Calculated properties

r²SCAN+D3(BJ) run on SrMgZn₂F₈ (Cmmm), (100) face, 10.1 Å thick film finished: electron affinity χ = 4.26 eV
HSE12s run on MgCu₅ (P6/mmm), V_Cu× defect (12-fold site), supercell of 36 atoms finished: density of states N(E) averaged over approximately E_F ± 0.4 eV = 0.267 states/eV per atom